| Formula | Symmetry | Functional | Result |
|---|---|---|---|
| orthorhombic Hf4BaN6 | Cmcm | r2SCAN | m*_DOS (electrons) 1.0 m0; N_c at 300 K 2.5e+19 cm^-3; energy separation to the next conduction band 0.00 eV; hole effective mass m_p* 1.5 m0; effective hole mass for density of states calculations 2.6 m0; effective DOS N_v (T = 300 K) 1e+20 cm^-3 |
| monoclinic In2Tl3NaCl6 | C2/m | r²SCAN+rVV10 | m*_DOS (electrons) 0.61 m0; N_c at 300 K 1.2e+19 cm^-3; energy separation to the next conduction band 0.66 eV; hole effective mass m_p* 1.1 m0; effective hole mass for density of states calculations 2.7 m0; effective DOS N_v (T = 300 K) 1.1e+20 cm^-3 |
| triclinic TaK2I2Br4 | P-1 | r²SCAN+rVV10 | m*_DOS (electrons) 3.1 m0; N_c at 300 K 1.3e+20 cm^-3; energy offset of the next same-spin conduction band 0.06 eV; hole effective mass m_p* 4.4 m0; effective hole mass for density of states calculations 5.4 m0; effective DOS N_v (T = 300 K) 3.2e+20 cm^-3 |
| RbNaOsO4 | I-4 | r2SCAN | m*_DOS (electrons) 3.6 m0; N_c at 300 K 1.7e+20 cm^-3; energy separation to the next conduction band 0.50 eV; hole effective mass m_p* 25 m0; effective hole mass for density of states calculations 28 m0; effective DOS N_v (T = 300 K) 3.7e+21 cm^-3 |
| Cs5AgAs2 | R-3m | r²SCAN+rVV10 | m*_DOS (electrons) 0.90 m0; N_c at 300 K 2.2e+19 cm^-3; energy separation to the next conduction band 0.00 eV; hole effective mass m_p* 0.99 m0; effective hole mass for density of states calculations 1.9 m0; effective DOS N_v (T = 300 K) 6.8e+19 cm^-3 |
| monoclinic CuN4H12I4 | C2/m | r²SCAN+rVV10 | m*_DOS (electrons) 14 m0; N_c at 300 K 1.3e+21 cm^-3; energy offset of the next same-spin conduction band 0.00 eV; absolute energy difference between the majority- and minority-spin conduction band edges 0.00 eV; hole effective mass m_p* 2.9 m0; effective hole mass for density of states calculations 2.4 m0 |
| monoclinic Bi6TiO16P2 | C2 | r2SCAN | m*_DOS (electrons) 6.3 m0; N_c at 300 K 3.9e+20 cm^-3; energy separation to the next conduction band 0.33 eV; hole effective mass m_p* 5.6 m0; effective hole mass for density of states calculations 12 m0; effective DOS N_v (T = 300 K) 1e+21 cm^-3 |
| rhombohedral IrCu3Cs2F12 | R-3m | r2SCAN | m*_DOS (electrons) 5.7 m0; N_c at 300 K 3.5e+20 cm^-3; energy offset of the next same-spin conduction band 0.33 eV; absolute energy difference between the majority- and minority-spin conduction band edges 0.95 eV; hole effective mass m_p* 9.7 m0; effective hole mass for density of states calculations 6.6 m0 |
| monoclinic NpAgCa2O6 | C2/m | r2SCAN | m*_DOS (electrons) 7.8 m0; N_c at 300 K 5.5e+20 cm^-3; energy offset of the next same-spin conduction band 1.09 eV; hole effective mass m_p* 2.9 m0; effective hole mass for density of states calculations 5.9 m0; effective DOS N_v (T = 300 K) 3.6e+20 cm^-3 |
| cubic Mn4ZnCu3O12 | Im-3 | r²SCAN+U | m*_DOS (electrons) 1.4 m0; N_c at 300 K 4e+19 cm^-3; energy offset of the next same-spin conduction band 0.00 eV; absolute energy difference between the majority- and minority-spin conduction band edges 1.29 eV; hole effective mass m_p* 1.2 m0; effective hole mass for density of states calculations 1.4 m0 |
| monoclinic Cd3(C4O4)2(OH)2 | C2/m | r²SCAN+rVV10 | m*_DOS (electrons) 0.59 m0; N_c at 300 K 1.1e+19 cm^-3; energy separation to the next conduction band 0.55 eV; hole effective mass m_p* 1.9 m0; effective hole mass for density of states calculations 4.3 m0; effective DOS N_v (T = 300 K) 2.2e+20 cm^-3 |
| monoclinic Ti2Mn3Co3O16 | Cm | r²SCAN+U | m*_DOS (electrons) 15 m0; N_c at 300 K 1.5e+21 cm^-3; energy offset of the next same-spin conduction band 0.01 eV; hole effective mass m_p* 18 m0; effective hole mass for density of states calculations 14 m0; effective DOS N_v (T = 300 K) 1.3e+21 cm^-3 |